Calculated properties

amorphous In-Ga-Zn-O (In:Ga:Zn = 2:2:1), O atom (bonded to 4 In; 3.94 Å from the defect) at interstitial H (charge -1; as a hydroxyl; nearest metals Ga at 2.6 Å, In at 2.6 Å, Ga at 2.6 Å, In at 2.7 Å and Ga at 3.1 Å) by LAK on r2SCAN geometries (remark: such values missed their lab check; a learned potential made the glass; it may ionize in a larger cell; metals trap two of the electrons, and in HSE06 such forms are almost never as stable as charge +1; the sign means little, as η is near 1) -> quadrupole coupling C_Q of ¹⁷O 1.96 MHz
gaseous TiCpF2⁻, triplet, anion of: (cyclopentadienyl)difluorotitanium by ωB97X-D3(BJ) (remark: a ground state's spin is unsure) -> shortest Ti-C distance (center to ligand) 2.357 Å, longest Ti-C distance (center to ligand) 2.432 Å, Ti-F distance (center to ligand) 1.919 Å, smallest Cp-Ti-F angle 125 degrees, largest Cp-Ti-F angle 130 degrees, F-Ti-F angle 105 degrees
gas-phase dissociative ionization e⁻ + HfCpBr → HfCp⁺ + Br + 2 e⁻ by r2SCAN-D4//ωB97X-D3(BJ) (remark: not checked against measurements; a ground state's spin is unsure) -> thermochemical threshold energy at 0 K 10.83 eV
Ru(0001) surface with a 1/4 ML p(2×2) oxygen adlayer in hcp hollow sites, surface Ru atom (bonded to H, O and 9 Ru; 1.1 Å below the adsorbate-free surface's top heavy atom; one of 2 alike) beside reacted SiH2Cl2 (split into ClHSi (on O and Ru), H (on Ru) and Cl (on Ru)), areal coverage of 0.99 per square nanometer by PBEsol ΔSCF on r2SCAN+rVV10 geometries (remark: its lab check passed, but had no case like this; other products may be lower) -> core-level Ru 3d5/2 binding energy (from the Fermi level, calibrated to one measured line) 280.00 eV, core-level Ru 3d5/2 binding-energy shift (relative to the substrate's own line) 0.01 eV